orthorhombic Bi4O7 in Cmcm, orthorhombic / G0W0 from r²SCAN (with r²SCAN's spin-orbit coupling added) / calculated Eg^dir (G0W0+SOC): 1.81 eV / lowest direct bandgap relative to the fundamental bandgap (one-shot GW with spin-orbit interaction): 0.19 eV
trigonal Hg3Cd4Te6I2 in P3m1, trigonal / G0W0 from r²SCAN (with r²SCAN's spin-orbit coupling added) / calculated Eg^dir (G0W0+SOC): 1.45 eV / lowest direct bandgap relative to the fundamental bandgap (one-shot GW with spin-orbit interaction): 0.00 eV